According to PET-OMAD-S (machine-learned potential), SeS₅ in C2, no. 5 (remark: doubtful: it includes the strain energy of another functional's geometry) has a ΔEf of 0.02 eV per atom.

According to DFT (PBE), Ti₂CoNiSi₂(100) surface in Pmn2₁, no. 31 (3.7 Å thin film) has an average nearest-neighbor distance of 2.328 Å, a slab thickness between the outermost nuclei of 2.357 Å and a smallest interatomic separation of 2.248 Å.